optB88-vdW gives a neutral Rh-on-Pt antisite in YRhPt in Imma (36-atom cell) a near-Fermi-level density of states (DOS, window half-width ≈ 0.4 eV) of 0.746 states/eV per atom.
SOGGA gives CuRhZrMg in No. 216 a near-Fermi-level density of states (DOS, window half-width ≈ 0.4 eV) of 0.722 states/eV per atom.
DFT-PBEsol predicts that Ti<sub>4</sub>C<sub>3</sub>Bi in No. 194 has a near-Fermi-level density of states (DOS, window half-width ≈ 0.4 eV) of 0.469 states/eV per atom, a G<sub>Hill</sub> of 96.61 GPa, an isotropic Young's modulus in the Voigt–Reuss–Hill (VRH) scheme of 244.2 GPa, a single-crystal elastic constant C11 of 348.3 GPa, a single-crystal elastic constant C12 of 114.6 GPa and a single-crystal elastic constant C13 of 90.14 GPa.
MS0 gives Si<sub>W</sub> in Al<sub>12</sub>W in No. 204 (1 in 4) a near-Fermi-level density of states (DOS, window half-width ≈ 0.4 eV) of 0.306 states/eV per atom.